Computed values

Formula & Symmetry & Case & Theory & Computed min. direct gap [eV] \\
\hline
Hf2N2Se & P63/mmc & on the lattice of Hf2N2S & DFT (LDA) & 1.714 \\
BaMgC2O6 & R-3 & - & DFT (PBEsol) & 4.417 \\
SnSi3Ge4 & R3m & - & hybrid DFT (HSE06) & 0.452 \\
TlNbOBr4 & C2 & +5.4% shear strain between [010] and [100] & DFT (r2SCAN) & 1.579 \\
Lu2Zr2O7 pyrochlore & - & - & SCAN & 2.945 \\
Au2N2C2SO & Pm & on the lattice of Ag2N2C2SO & DD-r2SCANH & 3.990 \\
CaMgS2 & P4/mmm & +1.2% biaxial strain in the (001) plane & DFT (LDA) & 2.197 \\
calcium tungsten oxide & P2/c & -1.6% biaxial strain in the (100) plane & DD-RSH-CAM & 6.706 \\